DFT results

MgAg2Cd [Fm-3m], (110) surface, 9.3 Å film / PBEsol (remark: doubtful) / density of states within about 0.2 eV of the Fermi energy 0.370 states/eV per atom
LiIO3 [P63], titanium-on-iodine substitution, 1 in every 6 substituted / PBE / unit-cell parameter a 5.422 Å / lattice constant c 5.127 Å / avg. dopant–NN distance (3 neighbors) 1.799 Å / change in average atomic volume -6.343 %
Cd5SeTe4 [Cm], neutral Cd vacancy (site 3 of 5), 30-atom cell, from the pure elements / MACE-MPA-0 (machine-learned potential) / formation enthalpy 1.83 eV
B2CSe [R3m] / PBE (remark: doubtful) / lattice constant c 19.85 Å
Cr2Ti3N5 [C2/m] / PBEsol / density of states within about 0.2 eV of the Fermi energy 0.314 states/eV per atom / spin polarisation of the electronic states near the Fermi level -44.72 % / largest local spin magnetic moment μ_spin 1.781 μ_B
Sn3HfS8, sheet / r²SCAN / E_vac − E_CBM 5.77 eV
(0001) beta-germanium nitride surface, film 6.2 angstroms in thickness / HSE06@PBE / IP 7.05 eV
zinc metastannate (ZnSnO3), (001) film, ~12 Å thick, outermost O replaced by Se / r²SCAN / DOS at the Fermi level 0.072 states/eV per atom
Nb2S3Se [P3m1], V_Se^× defect, vs. pure elements, 24 atoms/cell / PET-OMAD-S (machine-learned potential) (remark: doubtful: it includes the strain energy of another functional's geometry) / formation enthalpy 2.42 eV
marcasite iron ditelluride [Pnnm] / r²SCAN / calculated E_gap 0.43 eV [expt.: band gap 0.92 eV (marcasite, polycrystal, thermal gap, from data above 600 K)]
SnSSe [C2/m], sheet, thickness of 2 layers / HSE06 / calculated smallest direct gap 1.798 eV
Ir3Pt [P63/mmc], (0001) surface, 9.0 Å film / r²SCAN (remark: doubtful: it includes the strain energy of another functional's geometry) / surface energy 1.94 J/m2
ZnCd2Te3 [Imm2] / bond-order (force field) / atomic volume 31.7 Å³ per atom
Ta6SnGe [Pm-3], Si substituting for Ge, 1 in 4 / PBE (remark: doubtful) / density of states within about 0.4 eV of the Fermi energy 0.877 states/eV per atom
hafnium titanate (HfTiO4) [I-4m2], (100) face, film 5.8 angstroms in thickness / HSEsol / calculated smallest direct gap 4.455 eV
Li3NaI4 [Pm-3m] / PBEsol / static ε_r 17.8
FeNiS4 [P2/m] / MACE-MPA-0 (machine-learned potential) / VRH shear modulus G 74.19 GPa / Young's modulus (Voigt–Reuss–Hill average) 185.9 GPa / Poisson's ratio (Voigt–Reuss–Hill average) 0.253 / polycrystalline longitudinal elastic wave velocity v_l 6.839 km/s / aggregate shear-wave velocity V_S 3.934 km/s / Debye temperature derived from elastic moduli 539.5 K
SnAlCuO4 [Imma] / PBE (remark: doubtful) / density of states within about 0.4 eV of the Fermi energy 0.236 states/eV per atom / spin polarisation of the electronic states near the Fermi level -39.98 %
tantalum (Ta) [Im-3m], substitutional vanadium, 1 in every 32 substituted / PBE / substitutional energy 0.22 eV
FeCo [C2/m], Ni_Co defect (8-fold site), doped with 8.33% nickel / PBE / unit-cell parameter a 9.021 Å / b-axis lattice constant 2.832 Å / lattice constant c 8.065 Å / avg. dopant–NN distance (8 neighbors) 2.476 Å / change in average atomic volume 0.047 %
(11-20) AgCaAs surface [P63/mmc], film 11.1 angstroms in thickness / r²SCAN / E_vac − E_CBM 3.94 eV
(110) B2 IrY surface [Pm-3m], film 14.3 angstroms in thickness / r²SCAN (remark: doubtful) / density of states within about 0.2 eV of the Fermi energy 0.560 states/eV per atom
(11-20) Ga2NAs surface [P3m1], film 3.6 angstroms in thickness / PBEsol+D3(BJ) / E_vac − E_CBM 3.23 eV
Ga3AlAs4 [P3m1], neutral Ga vacancy (site 3 of 3), 32-atom cell / RPBE+D3 / calculated max. energy gap near E_F 0.554 eV / calculated energy gap between occupied and unoccupied states 0.000 eV [expt.: Ga0.75Al0.25As (alloy, F-43m): band gap 1.81 eV (film, 300 K, direct, reflectivity)]
(110) AuHf2 surface [I4/mmm], film 4.5 angstroms in thickness / WC / density of states within about 0.2 eV of the Fermi energy 1.585 states/eV per atom
SnPb7Pt2 [Cm], Sb_Pb defect (site 5 of 5), doped with 14.3% antimony / PBEsol / density of states within about 0.4 eV of the Fermi energy 0.498 states/eV per atom
(001) monoclinic gallium oxide surface, film 22.6 angstroms in thickness / r2SCAN+D3(BJ) / E_vac − E_CBM 5.32 eV [expt.: Ga2O3 (C2/m): electron affinity 4 eV]
tantalum pentoxide (Ta2O5) [Cmmm], (010) face, film 6.5 angstroms in thickness / PBE / E_vac − E_CBM 3.48 eV [expt.: Ta2O5 (phase not stated): electron affinity 3.3 eV]
(110) chalcopyrite silver gallium telluride surface, film 11.1 angstroms in thickness / LDA / IP 5.40 eV
(001) diamond cubic silicon surface, 4.1 Å film with H-terminated surfaces / HSE06@PBE / calculated E_gap 3.08 eV [expt.: bulk Si (diamond structure, Fd-3m): band gap 1.12 eV]
NbSi3C4 [P3m1] / PBE / density of states within about 0.4 eV of the Fermi energy 0.307 states/eV per atom
HfGeSiN4 [P21/m] / GLLB-SC (remark: doubtful) / directional harmonic mean hole mass ⟨1/m_h*⟩⁻¹ 2.075 m_0